PBEsol+D3(BJ) gives ordered Al0.75In0.25N (Pm-3m, no. 221) a conduction-band effective mass of 0.36 m_e.

DFT-PBE predicts that Ti2PbSrO6 (P4/mmm, no. 123) (remark: doubtful) has a conduction-band effective mass of 0.65 m_e.

DFT-PBEsol predicts that Ti2CaBaO6 (Fm-3m, no. 225) has a conduction-band effective mass of 0.55 m_e.

DFT-PBE predicts that GeSi3O8 (C2/m) (-3% biaxial strain in the (100) plane) has a conduction-band effective mass of 0.46 m_e.

DFT-PBEsol predicts that ordered GaP0.5As0.5 (Pmn2_1, no. 31) has a conduction-band effective mass of 0.07 m_e.

GLLB-SC gives ZnAl2ZrN4 (Pm) (at 9 GPa) a conduction-band effective mass of 0.39 m_e.

DFT-PBEsol gives AlGaIn2Se6 (Cm, no. 8) a conduction-band effective mass of 0.15 m_e.

DFT-PBEsol predicts that ordered Sc0.8In0.2N (Immm, no. 71) ((100)-plane biaxial strain: +0.75%) (remark: doubtful: the differences between the cells may be largely numerical noise or rounding) has a conduction-band effective mass of 0.29 m_e.

DFT (LDA) predicts that Mg2CdZn2O5 (R3m) (+2% uniaxial strain along [11-20]) has a conduction-band effective mass of 0.21 m_e.

DFT-r2SCAN gives Zn6SeTe5 (P3m1, no. 156) (ε_[1-100] = -1%, uniaxial) a conduction-band effective mass of 0.17 m_e.

AM05 predicts that lead metastannate (Pm-3m, no. 221) (cell parameters taken from PbTiO3) (remark: doubtful) has a conduction-band effective mass of 0.27 m_e.

rev-vdW-DF2 gives CaSSe4 (Pmn2_1, no. 31) (remark: doubtful) a conduction-band effective mass of 0.47 m_e.

PBE+U gives TiSc2BaO6 (R32, no. 155) a conduction-band effective mass of 1.08 m_e.

DFT (LDA) predicts that ordered MoS0.25Se1.75 (P3m1, no. 156) ((0001)-plane biaxial strain: +0.5%) (remark: doubtful) has a conduction-band effective mass of 0.61 m_e.

optB86b-vdW predicts that WMo3S8 (Imm2) (remark: doubtful) has a conduction-band effective mass of 0.57 m_e.

SCAN gives YbMg2SbBi (P3m1) (-0.75% uniaxial strain along [0001]) a conduction-band effective mass of 0.25 m_e.

DFT-r2SCAN gives ZnN2H4Te (P2_1, no. 4) a conduction-band effective mass of 0.44 m_e.

DFT-PBE predicts that In3AlPAs3 (Pm, no. 6) (external pressure of 4.5 GPa) has a conduction-band effective mass of 0.05 m_e.

DFT-PBEsol gives Al5C3N (P6_3/mmc, no. 194) (ε_[0001] = -2%, uniaxial) a conduction-band effective mass of 0.34 m_e.

DFT (LDA) predicts that MgCdZn6O8 (Cm) has a conduction-band effective mass of 0.16 m_e.

DFT-PBEsol gives Sr2LaNbO6 (I4/m) a conduction-band effective mass of 0.84 m_e.

DFT (LDA) gives Sn3GeSi2N8 (Pm) a conduction-band effective mass of 0.26 m_e.

DFT-PBE gives titanium dioxide (Pnma, no. 62) a conduction-band effective mass of 2.50 m_e. In the lab, TiO2 (anatase, I41/amd) shows an electron mass of 1 m_e (single crystal).

PBE+SOC predicts that rock-salt KBr (Fm-3m) has a conduction-band effective mass of 0.38 m_e. In the lab, it shows an electron mass of 0.7 m_e (polaron mass, cyclotron resonance).